Calculated properties

Within HSE06, O-vacancy defect in a-InGaZnO4 cooled at 270 K ps⁻¹ (2 In, 1 Ga and 1 Zn in the first coordination shell of the O site, averaged over 3 sites) (remark: a learned potential made the glass; not checked against measurements; the RPA puts such levels lower in energy; some of its traps are shallow in r2SCAN, and may ionise in a larger cell) is found to have a transition level below conduction band (+2/0) of -0.26 eV, a transition level below conduction band (+2/0, after any downhill hop at each charge) of -0.01 eV and a transition level below conduction band (+2/0, with both charges kept at one site) of 0.04 eV.